Compound  Space group  System  Functional  Remark  Result
Ba3V2O8  R-3m  Rb substituting for Ba (6-fold site), 1 in 6  DFT-r2SCAN  -  lattice constant a 5.815 Å; lattice constant c 21.47 Å; mean distance from the doped site to its 6 nearest neighbours 2.877 Å; change in volume per atom 1.466 %
Pt4NiPd3Au4Ga4  I4mm  -  DFT-PBEsol  -  longitudinal speed of sound in a polycrystal 4.126 km/s; transverse speed of sound in a polycrystal 1.830 km/s; elastic Debye temperature 250.4 K
Hf6N5  C2/m  -  DFT-PBEsol  without LO-TO splitting  highest zone-center phonon frequency 568 cm-1
CaRhGa3(100) surface  I4mm  6.3 Å thick layer  optB88-vdW  doubtful: it includes the strain energy of another functional's geometry  surface energy 1.03 J/m2
Co4AgAl5(110) surface  P4/mmm  6.0 Å thick layer  DFT-PBEsol  -  density of states within about 0.2 eV of the Fermi level 0.808 states/eV per atom
strontium hafnate  Cmcm  strontium-site gadolinium (Gd(Sr)) (4-fold site), substitution level 1/8  DFT-r2SCAN  doubtful  net spin moment of the cell 6.749 μB; largest spin moment on one atom 6.689 μB
Ca2Pd3Ag  P6_3/mmc  -  DFT-HSE06  -  density of states within about 0.4 eV of the Fermi level 0.295 states/eV per atom
InGa3P2As2  P-4m2  phosphorus-site germanium (Ge(P)), substitution level 1/8  DFT-r2SCAN  -  substitution energy 1.52 eV
Y2RuAgC  P4/mmm  silver-site copper (Cu(Ag)), substitution level 1/6  GAM  -  density of states within about 0.4 eV of the Fermi level 0.511 states/eV per atom
Sc2ZrPd(110) surface  P4/mmm  9.3 Å thick layer  r2SCAN+SOC  -  surface energy 1.31 J/m2
HfTi2AlN(110) surface  Cmcm  6.0 Å thick layer  DFT-HSE06  -  computed band gap 0.00 eV
yttrium scandate(001) surface  Pnma  10.8 Å thick layer  DFT-PBEsol  -  computed smallest direct gap 3.677 eV
CdHgSeTe  Cm  cadmium-site silver (Ag(Cd)) (site 3 of 3), 16.7% Ag doping  r2SCAN+D4  -  computed gap between filled and empty levels 0.000 eV
tellurium dioxide(100) surface  Ima2  10.4 Å thick layer  DFT-HSE06  doubtful: the cells may differ in a second way, such as a distortion that only some of them made, so their differences needn't come from the stated change  electron affinity 3.82 eV
Sr2Pd4ZnSi3  P-4m2  silicon-site gallium (Ga(Si)) (5-fold site), 16.7% Ga doping  vdW-DF3-opt2  -  density of states within about 0.4 eV of the Fermi level 0.509 states/eV per atom
WIr  -  (110) surface slab, approx. thickness: 8 Å, orientation: {100} (parent cubic basis), substitution: Pt for outermost Ir  DFT-HSE06  -  density of states within about 0.2 eV of the Fermi level 0.428 states/eV per atom
Ta3Ag2(110) surface  I4/mmm  9.5 Å thick layer  DFT-HSE06  -  computed band gap 0.00 eV
Sc4Sn2S7N  Fmm2  dopants on nearby sites  DFT (LDA)  doubtful: the average over energy may be far from the value at the Fermi level itself, and can even change the other way  density of states within about 0.4 eV of the Fermi level 0.294 states/eV per atom
Pd2In3  -  (100) film, about 11 Å thick, with Sn for the outermost In  DFT-r2SCAN  doubtful  density of states within about 0.2 eV of the Fermi level 0.269 states/eV per atom
ThAu2In(110) surface  Fm-3m  10.0 Å thick layer  DFT-r2SCAN  doubtful  density of states within about 0.2 eV of the Fermi level 0.554 states/eV per atom
GaAl7P4As4  P1  neutral phosphorus vacancy (V(P)) (site 4 of 4), 32-atom host supercell  DFT-HSE06  doubtful: a missing or small moment may come from starting with too little spin, or none  computed widest gap near the Fermi level 0.627 eV; net spin moment of the cell 0.000 μB; largest spin moment on one atom 0.000 μB
Co3Pt5  Cmmm  neutral cobalt vacancy (V(Co)) (next to 4 Co and 8 Pt), 32-atom host supercell  DFT-r2SCAN  -  density of states within about 0.4 eV of the Fermi level 0.781 states/eV per atom; spin polarisation near the Fermi level -36.31 %; net spin moment of the cell 30.78 μB; largest spin moment on one atom 2.267 μB
Ga2AlN2P  P3m1  gallium-site tin (Sn(Ga)) (next to 4 N), substitution level 1/8  DFT-PBEsol  -  substitution energy 2.02 eV
RbSbO2(001) surface  C2/c  7.0 Å thick layer  HSE12s+SOC  doubtful: it includes the strain energy of another functional's geometry  surface energy 0.28 J/m2
Mg2HfO4  Fd-3m  N substituting for O, 3.12% N  DFT-r2SCAN  -  net spin moment of the cell 0.999 μB; largest spin moment on one atom 0.537 μB
ZrPd2Al5  I4/mmm  -  DFT-PBEsol  -  volume 15.6 Å³/atom
calcium nitride(100) surface  C2/m  19.4 Å thick layer  PET-OMAD-S (machine-learned potential)  -  surface energy 0.78 J/m2
In3Al2Ga2P2As5  Cm  -  DFT-HSE06  -  formation energy -0.46 eV/atom
ordered AlP0.25Sb0.75  R3m  -  DFT-r2SCAN  -  lattice constant a 4.245 Å; lattice constant c 41.68 Å
MgCd2Cu  Fmmm  -  vdW-DF  -  density of states within about 0.4 eV of the Fermi level 0.282 states/eV per atom
BaZnSn2  C2/c  Ag substituting for Zn, 1 in 8  AM05  -  density of states within about 0.4 eV of the Fermi level 0.315 states/eV per atom
PdAu5Cu8  Cmmm  -  SevenNet-0 (machine-learned potential)  -  formation energy -0.03 eV/atom